We ran DFT (r2SCAN) on Ir on Si's site at the perfect screw dislocation in Si (Fd-3m) (Burgers vector 1/2⟨110⟩, line along ⟨110⟩, core structure: glide set, reconstructed with a double period, one defect per 15.4 Å of line) and found that its distance from Ir to its nearest atom (at the core, charge -1) is 2.26 Å, its Löwdin charge of Ir (at the core, charge -1) is 0.16 e, its distance of its best site from the core's centre (charge -1) is 0.8 Å and its excess Voronoi volume of its best site in the clean core (charge -1) is 4.5 %.
We ran DFT (r2SCAN) on an extra Ir atom in OSG (SiCOH) with a CH3:Si ratio of 1:3 (defect charge +1, energetically preferred site of each cell, arithmetic mean over cells) (remark: this method missed its lab check; the glass is a bond-switching model) and found that its distance from Ir to its nearest atom is 1.54 Å.